{"formula": "gas-phase reaction HfI4 + Si(OH)(OSiH3)3 → Hf(OSi(OSiH3)3)I3 + HI", "case": "second reactant: a molecular model of a lone silanol; surface modeled: silica", "xc": "PW6B95-D3(BJ)//ωB97X-D3(BJ)", "remark": "not checked against measurements", "reaction enthalpy at 298 K [kJ/mol]": -39.5}
{"formula": "gas-phase reaction In(iPr-fmd)3 + HF → InF(iPr-fmd)2 + HiPr-fmd", "case": "iPr-fmd: N,N'-diisopropylformamidinato", "xc": "ωB97M(2)//PBE0-D3(BJ)", "remark": "not checked against measurements", "reaction enthalpy at 298 K [kJ/mol]": 9.8}
{"formula": "the gas-phase protolysis SiH2I2 + N2H4 → SiHI2NHNH2 + H2", "xc": "PW6B95-D3(BJ)//ωB97X-D3(BJ)", "reaction enthalpy at 298 K [kJ/mol]": -59.5}
{"formula": "the gas-phase silylation MoO2Br2 + SiHCl3 → MoO2(SiCl3)Br + HBr", "xc": "r²SCAN-D4//ωB97X-D3(BJ)", "remark": "not checked against measurements; a species has a lower, rearranged form", "reaction enthalpy at 298 K [kJ/mol]": 129.7}
{"formula": "the gas-phase reaction Hf(iPr)(OMe)3 → HfH(OMe)3 + propene", "xc": "ωB97M-V//PBE0-D3(BJ) in PySCF", "remark": "not checked against measurements", "reaction enthalpy at 298 K [kJ/mol]": 96.8}
{"formula": "gas-phase reaction CH3CCH → CH2CCH + H", "xc": "ωB97M-V//PBE0-D3(BJ)", "reaction enthalpy at 298 K [kJ/mol]": 380.1}
{"formula": "gas-phase ligand exchange Rh(CH2CHCHCH2)Cp + AlCl3 → Rh(CH2CHCHCH2)Cl + AlCpCl2", "xc": "ωB97M-V//ωB97X-D3(BJ)", "remark": "not checked against measurements", "reaction enthalpy at 298 K [kJ/mol]": 148.8, "Gibbs energy of reaction at 100 °C and 1 bar [kJ/mol]": 136.5, "Gibbs energy of reaction at 200 °C and 1 bar [kJ/mol]": 133.6, "Gibbs energy of reaction at 300 °C and 1 bar [kJ/mol]": 130.9, "Gibbs energy of reaction at 400 °C and 1 bar [kJ/mol]": 128.3}
{"formula": "the gas-phase reaction Al(Me-amd)I2 → Al(CH3)I2 + CH3NCNCH3", "case": "Me-amd: N,N'-dimethylacetamidinate", "xc": "PBE0-D3(BJ)", "remark": "not checked against measurements", "reaction enthalpy at 298 K [kJ/mol]": 285.2, "reaction entropy at 298 K and 1 bar [J/(mol K)]": 203}
{"formula": "the gas-phase reaction cyclo[C(CH2)CHCHCHCH] → cyclo[C(CH2)CHCCHCH] + H", "xc": "RPBE//PBE0-D3(BJ)", "remark": "not checked against measurements", "reaction enthalpy at 298 K [kJ/mol]": 457.2}
{"formula": "gas-phase reaction cod → cyclo[CCCH2CH2CHCHCH2CH2] + H2", "case": "cod: 1,5-cyclooctadiene", "xc": "ωB97M-V//PBE0-D3(BJ)", "remark": "not checked against measurements", "reaction enthalpy at 298 K [kJ/mol]": 201.4}
{"formula": "the gas-phase reaction Al(CH3CH(CH2)CH3)2(CH3) → Al(CH3CH(CH2)CH3)2 + CH3", "xc": "rev-vdW-DF2//PBE0-D3(BJ)", "remark": "not checked against measurements", "reaction enthalpy at 298 K [kJ/mol]": 329.0}
{"formula": "gas-phase reaction SnH3(vinyl) → SnH2 + C2H4", "xc": "r²SCAN-D4//PBE0-D3(BJ)", "remark": "not checked against measurements", "reaction enthalpy at 298 K [kJ/mol]": 65.2}
{"formula": "gas-phase reaction TaCl4(OiPr) → TaHCl4 + Me2CO", "xc": "CCSD(T)//PBE0-D3(BJ)", "remark": "not checked against measurements", "reaction enthalpy at 298 K [kJ/mol]": 218.2}
{"formula": "gas-phase addition of SiH4 to rhodium mono(acetylacetonate) producing RhH(SiH3)(acac)", "case": "acac: acetylacetonate", "xc": "r²SCAN-D4//ωB97X-D3(BJ)", "remark": "the same calculation in ωB97M-V missed its lab check on transition metals' reaction enthalpies; a ground state's spin is unsure; the bond is only partly broken in the product", "reaction enthalpy at 298 K [kJ/mol]": -235.5}
{"formula": "the gas-phase ligand exchange Pt(CH2CHCH2)2 + Zn(C2H5)2 → Pt(CH2CHCH2)(C2H5) + Zn(CH2CHCH2)(C2H5)", "xc": "CCSD(T)//ωB97X-D3(BJ)", "remark": "not checked against measurements", "reaction enthalpy at 298 K [kJ/mol]": 95.1}
{"formula": "gas-phase reaction Al(NHtBu)3 → Al(NH2)(NHtBu)2 + Me2C=CH2", "xc": "CCSD(T)//PBE0-D3(BJ)", "remark": "not checked against measurements", "reaction enthalpy at 298 K [kJ/mol]": 54.3}